With r2SCAN+U, we obtain for triclinic FeNi<sub>3</sub>Y<sub>4</sub>O<sub>12</sub> (P-1) a Bader volume averaged over Y sites of 11.8 Å^3, a Bader volume averaged over Ni sites of 7.6 Å^3, a Bader volume averaged over Fe sites of 6.9 Å^3 and a Bader volume averaged over O sites of 11.6 Å^3.

Calculations on NbSeO5 (P1) with r2SCAN+rVV10 yield a Bader volume averaged over Nb sites of 9.5 Å^3, a Bader volume averaged over Se sites of 11.1 Å^3 and a Bader volume averaged over O sites of 14.9 Å^3.

Calculations on tetragonal AlGa<sub>6</sub>Y (P4/mmm) with r2SCAN meta-GGA yield a Bader volume averaged over Y sites of 15.7 Å^3, a Bader volume averaged over Ga sites of 19.7 Å^3 and a Bader volume averaged over Al sites of 13.2 Å^3.

With r2SCAN meta-GGA, we obtain for tetragonal MoLaPO (P4/nmm) a Bader volume averaged over La sites of 19.2 Å^3, a Bader volume averaged over Mo sites of 16.7 Å^3, a Bader volume averaged over P sites of 23.4 Å^3 and a Bader volume averaged over O sites of 12.7 Å^3.

With r2SCAN meta-GGA, we obtain for cubic Ca<sub>8</sub>N<sub>5</sub> (F-43m) a Bader volume averaged over Ca sites of 16.0 Å^3 and a Bader volume averaged over N sites of 24.7 Å^3.

Calculations on cubic PaCsCl<sub>6</sub> (F-43m) with r2SCAN+rVV10 yield a Bader volume averaged over Cs sites of 37.0 Å^3, a Bader volume averaged over Pa sites of 17.4 Å^3 and a Bader volume averaged over Cl sites of 33.5 Å^3.

Calculations on PdGa2I4Br2Cl2 (C2/m) with r2SCAN+rVV10 yield a Bader volume averaged over Pd sites of 19.9 Å^3, a Bader volume averaged over Ga sites of 13.4 Å^3, a Bader volume averaged over I sites of 43.0 Å^3, a Bader volume averaged over Br sites of 38.8 Å^3 and a Bader volume averaged over Cl sites of 35.5 Å^3.

With r2SCAN meta-GGA, we obtain for Cr5B3 (I4/mcm) a Bader volume averaged over Cr sites of 9.1 Å^3 and a Bader volume averaged over B sites of 8.9 Å^3.

Calculations on orthorhombic SnRb<sub>2</sub>As<sub>2</sub> (Ibam) with r2SCAN+rVV10 yield a Bader volume averaged over Rb sites of 31.9 Å^3, a Bader volume averaged over Sn sites of 23.1 Å^3 and a Bader volume averaged over As sites of 46.3 Å^3.

Calculations on tetragonal Au<sub>2</sub>Sr<sub>2</sub>Ba (P4/mbm) with r2SCAN meta-GGA yield a Bader volume averaged over Ba sites of 38.7 Å^3, a Bader volume averaged over Sr sites of 23.2 Å^3 and a Bader volume averaged over Au sites of 41.5 Å^3.

Calculations on monoclinic SnGaAu<sub>3</sub> (C2/m) with r2SCAN meta-GGA yield a Bader volume averaged over Au sites of 22.5 Å^3, a Bader volume averaged over Ga sites of 13.5 Å^3 and a Bader volume averaged over Sn sites of 19.8 Å^3.

With r2SCAN meta-GGA, we obtain for tetragonal Sn<sub>3</sub>Y<sub>2</sub> (P4/m) a Bader volume averaged over Y sites of 17.6 Å^3 and a Bader volume averaged over Sn sites of 32.5 Å^3.